Computed values

At the r²SCAN level, Cr solute in trinickel silicide in Pm-3m (chemical potentials bounded by the elemental phases or spontaneous vacancy formation, competing compounds not considered) (remark: not checked against measurements) shows a Ni-rich equilibrium activation enthalpy of interstitial diffusion, with its most stable site as the zero of energy of 4.90 eV and a Si-rich equilibrium activation enthalpy of interstitial diffusion, with its most stable site as the zero of energy of 5.17 eV.